[r²SCAN] In6GaN7 (space group R3), -2.4% uniaxial strain along [1-100]: strain energy per atom = 4.762 meV atom⁻¹, uniaxial tensile stress (negative in compression) = -4.076 GPa
[PET-MAD-S 1.6+D3(BJ) (machine-learned potential)] In2Al3N5 (space group C2/m), +2% biaxial strain in the (001) plane, other dimensions held: strain energy per atom = 13.59 meV atom⁻¹, mean in-plane stress σ∥ (positive = tensile) = 10.26 GPa
[r²SCAN] Ca2SnO4 (space group Pbam), +1% biaxial strain in the (100) plane: strain energy per atom = 1.969 meV atom⁻¹, mean in-plane stress σ∥ (positive = tensile) = 2.651 GPa
[r²SCAN] Pb4STe3 (space group R-3m), +3% biaxial strain in the (0001) plane, other dimensions held: strain energy per atom = 17.35 meV atom⁻¹, mean in-plane stress σ∥ (positive = tensile) = 2.691 GPa
[CHGNet 0.3.0 (machine-learned potential)] Sc2Co3Ir3B4 (space group P6/mmm), +3.38% shear strain between [1-100] and [0001]: strain energy per atom = 2.411 meV atom⁻¹, shearing stress (τ) = 2.114 GPa
[GGA-PBEsol] hexagonal NaBeAs (space group P63/mmc), -1% biaxial strain in the (10-10) plane: strain energy per atom = 1.629 meV atom⁻¹, mean in-plane stress σ∥ (positive = tensile) = -1.152 GPa
[MACE-MPA-0 (machine-learned potential)] triclinic Zr2CrWTa4C8 (space group P-1), -3% biaxial strain in the (001) plane: strain energy per atom = 43.65 meV atom⁻¹, mean in-plane stress σ∥ (positive = tensile) = -21.72 GPa
[CHGNet 0.3.0+D3(BJ) (machine-learned potential)] hexagonal YAuO2 (space group P63/mmc), +1% biaxial strain in the (0001) plane, other dimensions held: strain energy per atom = 1.640 meV atom⁻¹, mean in-plane stress σ∥ (positive = tensile) = 1.644 GPa
[GAM] Hg3Zn3SSe5 (space group P3m1), +3.6% biaxial strain in the (0001) plane, other dimensions held: strain energy per atom = 17.81 meV atom⁻¹, mean in-plane stress σ∥ (positive = tensile) = 2.760 GPa
[PET-OMat-S (machine-learned potential)] monoclinic PtPdV6Si4 (space group Pm), -2% uniaxial strain along [010]: strain energy per atom = 1.986 meV atom⁻¹, uniaxial tensile stress (negative in compression) = -2.083 GPa
[r²SCAN] tetragonal PbO2 (space group I41/amd), +1% biaxial strain in the (100) plane: strain energy per atom = 1.987 meV atom⁻¹, mean in-plane stress σ∥ (positive = tensile) = 1.930 GPa
[MS1] rhombohedral RbIBr2 (space group R-3m), -1.2% uniaxial strain along [0001]: strain energy per atom = 0.191 meV atom⁻¹, uniaxial tensile stress (negative in compression) = -0.093 GPa
[GGA-PBEsol] AgC2N3 (space group Pnma), +3% biaxial strain in the (001) plane: strain energy per atom = 0.596 meV atom⁻¹, mean in-plane stress σ∥ (positive = tensile) = 0.340 GPa
[PET-OMat-S (machine-learned potential)] Ti3Ga (space group I4/mmm), +3% biaxial strain in the (001) plane: strain energy per atom = 14.39 meV atom⁻¹, mean in-plane stress σ∥ (positive = tensile) = 4.381 GPa
[GGA-PBEsol] rhombohedral Hg3ZnSTe3 (space group R3m), +1.8% shear strain between [11-20] and [0001]: strain energy per atom = 0.289 meV atom⁻¹, shearing stress (τ) = 0.174 GPa
[r²SCAN] tetragonal Sc2FeGa4Sn2 (space group I4/mmm), -0.75% biaxial strain in the (001) plane: strain energy per atom = 1.125 meV atom⁻¹, mean in-plane stress σ∥ (positive = tensile) = -1.313 GPa
[GGA-PBEsol] hexagonal Au9InSn2 (space group P-6m2), -1.5% biaxial strain in the (0001) plane (remark: doubtful): strain energy per atom = 0.071 meV atom⁻¹
[r²SCAN+rVV10] MgZn2Cl6 (space group C2/m), -2.25% biaxial strain in the (001) plane, other dimensions held: strain energy per atom = 5.632 meV atom⁻¹, mean in-plane stress σ∥ (positive = tensile) = -1.996 GPa
[r²SCAN] tetragonal ordered TiIn0.8Ga0.2 (space group P4/mmm), +3% uniaxial strain along [110], other dimensions held (remark: doubtful): strain energy per atom = 7.902 meV atom⁻¹
[PET-MAD-S 1.6 (machine-learned potential)] orthorhombic ordered Si2.5Ge0.5C2 (space group Imm2), -1% uniaxial strain along [100]: strain energy per atom = 1.185 meV atom⁻¹, uniaxial tensile stress (negative in compression) = -3.151 GPa
[GGA-PBEsol] hexagonal Mg2Sc2O5 (space group P63/mmc), -4.5% uniaxial strain along [1-100], other dimensions held: strain energy per atom = 20.26 meV atom⁻¹, uniaxial tensile stress (negative in compression) = -11.75 GPa
[MEAM (force field)] cubic MnCo7 (space group Fm-3m), +1% biaxial strain in the (110) plane, other dimensions held: strain energy per atom = 2.994 meV atom⁻¹, mean in-plane stress σ∥ (positive = tensile) = 4.218 GPa
[GGA-PBEsol] Ba2ZnAsBi (space group P21/m), -3% biaxial strain in the (010) plane: strain energy per atom = 10.58 meV atom⁻¹, mean in-plane stress σ∥ (positive = tensile) = -1.605 GPa
[SevenNet-0 (machine-learned potential)] monoclinic La4IrRh3Au2 (space group Cm), +2.25% uniaxial strain along [100], other dimensions held: strain energy per atom = 3.437 meV atom⁻¹, uniaxial tensile stress (negative in compression) = 2.007 GPa
[SG4] KBa2BiO5 (space group Immm), -0.5% biaxial strain in the (010) plane: strain energy per atom = 0.599 meV atom⁻¹, mean in-plane stress σ∥ (positive = tensile) = -0.856 GPa
[MACE-MPA-0+D3(BJ) (machine-learned potential)] alpha-Bi2SeO5, +1.8% shear strain between [001] and [100]: strain energy per atom = 0.457 meV atom⁻¹, shearing stress (τ) = 0.505 GPa
[PET-MAD-S 1.6 (machine-learned potential)] orthorhombic Hf3TiCr2Si4 (space group Amm2), +2% uniaxial strain along [100], other dimensions held: strain energy per atom = 4.051 meV atom⁻¹, uniaxial tensile stress (negative in compression) = 4.237 GPa
[GGA-PBEsol] tetragonal Ca4Mg4Si3Ge (space group I4mm), +1% biaxial strain in the (001) plane: strain energy per atom = 1.282 meV atom⁻¹, mean in-plane stress σ∥ (positive = tensile) = 0.942 GPa
[rev-vdW-DF2] orthorhombic GeAsSe (space group Pnna), +4.5% uniaxial strain along [100]: strain energy per atom = 6.945 meV atom⁻¹, uniaxial tensile stress (negative in compression) = 2.023 GPa
[EAM (force field)] Co2Pt2PdNi (space group P4mm), -1.5% biaxial strain in the (001) plane: strain energy per atom = 2.979 meV atom⁻¹, mean in-plane stress σ∥ (positive = tensile) = -2.549 GPa
[SevenNet-0 (machine-learned potential)] YCo5 (space group P6/mmm), +2% uniaxial strain along [11-20], other dimensions held: strain energy per atom = 3.092 meV atom⁻¹, uniaxial tensile stress (negative in compression) = 3.473 GPa
[CHGNet 0.3.0 (machine-learned potential)] hexagonal V4ZnAlC2 (space group P-6m2), +3% uniaxial strain along [1-100]: strain energy per atom = 4.257 meV atom⁻¹, uniaxial tensile stress (negative in compression) = 3.788 GPa